Computed values

| compound | space group | system | functional | remark | solute–vacancy binding energy (positive = attractive) [eV] |
|---|---|---|---|---|---|
| trigonal diniobium nitride | P-31m, No. 162 | Al diffusion via vacancies, replacing niobium, with a niobium-site vacancy as its partner | r2SCAN | not checked against measurements | 0.07 |
| tetragonal molybdenum disilicide | I4/mmm, No. 139 | Ni diffusion via vacancies, replacing molybdenum, with a molybdenum-site vacancy as its partner | optB86b-vdW on r2SCAN geometries | not checked against measurements; may not be converged with the cell's size | 0.23 |
| NiSi | Pnma | Au migration by the vacancy mechanism, on Si's site, paired with a vacancy of Si, axes b < a < c | optB86b-vdW on r2SCAN geometries | not checked against measurements | -0.08 |
| hexagonal molybdenum monocarbide | P-6m2, No. 187 | Cu diffusion via vacancies, replacing carbon, with a carbon-site vacancy as its partner | PBEsol on r2SCAN geometries | not checked against measurements | 0.31 |